First-principles data

rhombohedral BaTiO3 (space group R3m), Si on O's site / r2SCAN / d_min(Si–O), q = +6 1.67 Å / off-center distance of the Si dopant, charge state +6 1.97 Å / d_min(Si–O), q = +4 1.63 Å / off-center distance of the Si dopant, charge state +4 1.13 Å / d_min(Si–O), q = +2 1.72 Å / off-center distance of the Si dopant, charge state +2 1.02 Å